Calculated properties

According to RPBE//rev-vdW-DF2, ring opening of adsorbed cyclo[C(CC)CCCHCHCH] to CCHCHCHC(C)CC* on Mo(321) (remark: not checked against measurements) has a ΔE$_r$ (each adsorbed species calculated separately) of 0.22 eV.

According to optB88-vdW//rev-vdW-DF2, the reaction CH2C(C)C(C)CH2O* + O* → CH2C(C)C(C)CHO* + OH* on Ru(0001) (remark: not checked against measurements) has a ΔE$_r$ (each adsorbed species calculated separately) of 0.51 eV.

At the HSE06-D3(BJ)//r2SCAN+rVV10 level, the reaction [C2H3O2]* + Mo(NtBu)2(NMe2)2 → NMe2* + [C2H3O2]Mo(NtBu)2(NMe2) (Mo(NtBu)2(NMe2)2 = bis(tert-butylimido)bis(dimethylamido)molybdenum) at a full inhibitor layer of acetic acid (bound by AcOH + OH* → C2H3O2* + H2O; 3.4 per nm²) on amorphous SiO$_2$ with 4.1×10¹⁴ OH/cm² (1.45 nm² of surface per supercell) (remark: not checked against measurements; one patch of a glass that a learned potential made; the slab has a lower form) shows an adsorbed-product state energy with respect to the isolated reactants of -0.82 eV and a ΔE$_{rxn}$ (separated reactants → separated products) of 0.20 eV.

According to r2SCAN+rVV10//rev-vdW-DF2, the reaction Al(hfac)(CH3)* → Al(CH3)* + hfac* on Cu(111) (hfac: hexafluoroacetylacetonate) (remark: this method puts whole depositions too far uphill) has a ΔE$_r$ (each adsorbed species calculated separately) of 1.52 eV.

According to rev-vdW-DF2, the ALD surface step CH$_3$CH$_2$OH* + Cl* → CH$_3$CH$_2$O* + HCl* on Rh(111) with 6.0 nm⁻² of preadsorbed Cl (slab area 1.01 × 10⁻¹⁴ cm² per cell) (remark: not checked against measurements) has a ΔE$_r$ (each adsorbed species calculated separately) of 1.02 eV.